Computed values

Crystal & Space group & System & measured & Functional & Computed bandgap [eV] \\
\hline
Ac1 Ba1 Ga1 O4 & I4mm & - & - & HSE06 & 4.46 \\
ZrO2 & Pca21 & - & ZrO2 (phase not stated): band gap = 5.8 eV (indirect) & revPBE0 & 6.31 \\
Co1 La2 Mn1 Si6 & Amm2 & -2.25% (001) biaxial strain & - & HSE06 & 0.00 \\
ordered In$_{0.125}$Al$_{0.875}$N & P3m1 & keeping the GaAl$_7$N$_8$ lattice & - & TASK & 2.43 \\
F6 Mn1 Pb1 & P$\bar{1}$ & keeping the MnSnF$_6$ lattice & - & GW (G0W0 from r2SCAN) & 5.55 \\
Cd4SeS3 & P-43m & - & - & TASK & 2.36 \\
C5 Pb1 Si4 & R3m & - & - & AM05 & 0.00 \\
K1 La1 O6 Ti2 & P4/mmm & - & - & PBEsol & 1.85 \\